Crystal  Space group  Case  Functional  Remark  ΔE_sub [eV]
Pb5S2Se2Te  Cm  Sb substituting for Pb (next to 3 S and 3 Se), 1 in 15  optPBE-vdW  doubtful: it includes the strain energy of another functional's geometry  1.49
corundum-type titanium(III) oxide  R3̄c, no. 167  point defect Nb_Ti, 1 in 16  DFT-PBEsol  -  2.08
NO₃Sc₃  P2₁/m, no. 11  point defect F_O (site 3 of 3), 1 in 12  r²SCAN+rVV10  doubtful  0.64
MgPb₃S₆Sn₂  P3m1, no. 156  point defect Ag_Pb (site 1 of 3), 1 in 9  r²SCAN+SOC  -  0.95
AgAl₄Cu₂  R3̄m, no. 166  point defect Hg_Al (next to 12 Al), 1 in 16  mBEEF  doubtful: it includes the strain energy of another functional's geometry  0.38
Nb₃Se₄  P6₃/m, no. 176  point defect P_Se (6-fold site), 1 in 24  PET-OMat-S (machine-learned potential)  -  -0.09
GeHf₂N  P6₃/mmc, no. 194  point defect O_N, 1 in 8  hybrid DFT (HSE06)  -  -0.40
C₅HfNbTi₃  R3m, no. 160  point defect Ta_Ti (site 3 of 3), 1 in 12  r²SCAN+SOC  doubtful: it includes the strain energy of another functional's geometry  0.30
CuGaY₄Zn₂  R3̄m, no. 166  point defect Hg_Zn, 1 in 8  r²SCAN+SOC  -  -0.52
CaRh2P2  I4/mmm  Pt substituting for Rh, 1 in 10  PET-MAD-S 1.6 (machine-learned potential)  -  0.56
P₃SbSn₂Zn₂  C2, no. 5  point defect Bi_Sb, 1 in 4  r²SCAN+D3(BJ)-ATM  doubtful: it includes the strain energy of another functional's geometry  0.45
BiO2  Pnna  As substituting for Bi (site 1 of 2), 1 in 16  DFT-PBEsol  -  0.62